Calculated properties

Q: What does B3LYP-D4/C-PCM give for the first transition state in the aqueous oxidation of the Si-C bond of Si(OSiH3)(OH)2-CH3 (a cluster model of a low-k organosilicate) by H2O2 with F⁻ (3 further explicit waters, etchant at 1 mol/L, its parts already together, multistep oxidation; at this point: Si-O forms and H transfer)?
A: The distance between the central Si and the leaving C is 1.865 Å, the magnitude of the imaginary frequency ν‡ is 58 cm^-1, the silicon–oxygen separation along the forming bond is 2.060 Å and the attack angle relative to the bond to the leaving group is 84 degrees.

Q: What does ωB97X-D3(BJ) give for the transition state for the insertion reaction SiH(CH3)3 + SiCl2 → CH3SiH(CH3)SiCl2CH3 in the gas phase (singlet path)?
A: The interatomic distance R(Si-C) of the cleaving bond is 2.21 Å, the Mayer bond order for the Si-C bond being cleaved is 0.52, the interatomic distance of the nascent Si-Si bond is 2.38 Å, the Mayer bond index of the incipient Si–Si bond is 0.67, the interatomic distance R(Si-C) of the incipient bond is 2.14 Å and the Mayer bond index for the forming Si-C bond is 0.65.

Q: What does r2SCAN give for the Si-C pair (Si on Cu's site and interstitial C) in CuAl2 (I4/mcm) (θ phase structure, 96-site supercell)?
A: The Si–C separation in the most stable configuration found is 3.22 Å.

Q: What does ωB97X-D3(BJ) give for the transition state of the gas-phase silylation W(CH3)6 + Si2H6 → W(SiH3)(CH3)5 + SiH3CH3 (singlet path)?
A: The interatomic distance R(Si-C) of the incipient bond is 2.22 Å and the Mayer bond index for the forming Si-C bond is 0.51.

Task: estimate the B3LYP-D4/C-PCM result for the intermediate in the aqueous cleavage of the Si-C bond of Si(OSiH3)2(OH)-CH3 (a cluster model of a low-k organosilicate) by two HF (3 further explicit waters, etchant at 1 mol/L, its parts already together, associative path; at this point: adduct).
Answer: distance between the central Si and the leaving C 1.865 Å, d(Si–F) of the new bond 1.745 Å and new bond–leaving group bond angle 95 degrees

Task: estimate the ωB97X-D3(BJ) result for the homogeneous gas-phase protolytic reaction between SiF3CH3 and HF producing SiF4 and CH4.
Answer: distance between the Si and C atoms of the reacting bond in the first reactant 1.83 Å, Mayer bond order (MBO) of the reactive Si–C bond in the first reactant 1.18, atomic charge of Si in the first reactant from Hirshfeld population analysis 0.59 e, reacting H-F bond distance in reactant 2 0.93 Å and Mayer bond index for the H-F bond that reacts in the second reactant 0.97

Task: estimate the ωB97X-D3(BJ) result for the gas-phase reaction Hf(MeCp)2(CH3)2 + cyclo[CH2SiH2CH2SiH2] → Hf(CH2SiH2CH2SiH2(cyclo[CHCHCHCHC(CH3)]))(MeCp)(CH3)2 (second reactant: a molecular model of a carbosilane ring of two Si; surface modeled: a low-k organosilicate).
Answer: reacting Si-C bond distance in reactant 2 1.89 Å, Mayer bond index for the Si-C bond that reacts in the second reactant 1.03 and Hirshfeld charge q(Si) at the reaction centre of the second reactant 0.34 e

Task: estimate the B3LYP-D4/C-PCM result for the first transition state in the aqueous cleavage of the Si-C bond of Si(OH)3-CF3 (a cluster model of a low-k film, as made or after a plasma) by HF2⁻ (3 further explicit waters, etchant at 1 mol/L, associative path; at this point: Si-F forms and H transfer).
Answer: distance between the central Si and the leaving C 1.954 Å, magnitude of the imaginary frequency ν‡ 158 cm^-1, silicon–fluorine separation along the forming bond 2.221 Å and attack angle relative to the bond to the leaving group 175 degrees

Task: estimate the B3LYP-D4/C-PCM result for Si(OH)3-C6H5(aq) (before any attack on the bond shown by the dash).
Answer: distance between the central Si and the leaving C 1.850 Å

Q: What does B3LYP-D4/C-PCM give for the second transition state in the aqueous cleavage of the Si-C bond of Si(OH)3-CH3 (a cluster model of a low-k organosilicate) by F⁻ (no further explicit waters, etchant at 1 mol/L, associative path; at this point: Si-C breaks and H transfer)?
A: The distance between the central Si and the leaving C is 2.707 Å and the magnitude of the imaginary frequency ν‡ is 663 cm^-1.

Q: What does B3LYP-D4/C-PCM give for the first intermediate in the aqueous cleavage of the Si-C bond of Si(OH)2F-CH2SiH3 (a cluster model of SiC or SiCO) by NH2O⁻ (3 further explicit waters, etchant at 1 mol/L, associative path; at this point: adduct)?
A: The distance between the central Si and the leaving C is 1.883 Å.

Task: estimate the ωB97X-D3(BJ) result for the reactant complex of the gas-phase reaction Ru(C2H5)Cp(CO)2 + Si(CH3)(OSiH3)3 → Ru(CH3)Cp(CO)2 + Si(OSiH3)3(CH2CH3) (singlet; second reactant: a molecular model of a methyl; surface modeled: a low-k organosilicate).
Answer: Si-C bond distance (bond that forms during the reaction) 4.25 Å and Mayer bond order of the new Si–C bond made by the reaction 0.00